Calculated properties

compound & system & theory & remark & IR intensity per cell summed over both in-plane directions [km/mol] \\
\hline
α-cristobalite SiO2(101) with 4.9 single silanols per nm² & band of the skeletal bend at N bonded to two C and Mo (mixed with the skeletal bend at Mo bonded to three N and O; torsion of CH3 bonded to N; one mode per cell) at the reacting site before the step O-Mo(NMe2)3* → O-MoH(NMe2)2* + MeN=CH2 (earlier: Mo(NMe2)4 binds at O-H and loses NMe2 as HNMe2), 1.6 nm² cell & DFT-PBEsol & not checked against measurements; less sure, as it couples to atoms that were held; rough, from few k-points & 20 \\